DFT results

Q: What does ωB97M-V/C-PCM//B3LYP-D4 give for the aqueous cleavage of the Ge-O bond of GeH(SiH3)2-OH (a cluster model of SiGe) by acid hydrolysis with H3O⁺ (3 further explicit waters, etchant at 1 mol/L, associative path) (remark: this method missed its lab check; in ωB97M-V/SMD it lies below a neighboring minimum, so is no barrier from that side)?
A: The Gibbs free energy difference ΔG at 25 °C of transition state 1 (Ge-O formation accompanied by H transfer) with respect to the sum of the isolated reactants is 20.2 kJ mol⁻¹.